First-principles data

formula; symmetry; system; method; remark; relaxation volume ΔV_rel of the +2 charge state, Fermi energy at the valence band edge [Å³]; relaxation volume ΔV_rel of the +2 charge state, Fermi energy at the conduction band edge [Å³]
monoclinic HfO2; P21/c; C on O's site next to Y on Hf's site, in its lowest form at each charge; DFT (r2SCAN); not checked against measurements; 3.7; 5.4
alpha-Al2O3; R-3c; Ca on Al's site next to interstitial H, in its lowest form at each charge; DD-r²SCAN; not checked against measurements; 16.9; 33.0